HSE predicts that C substituting for O in periclase (magnesium monoxide) (charge state -2) has a distance between C and its 6 nearest Mg neighbours of 2.05 angstrom and a force constant k of the C–Mg stretch (6 nearest Mg atoms) of 7.1 eV/Å².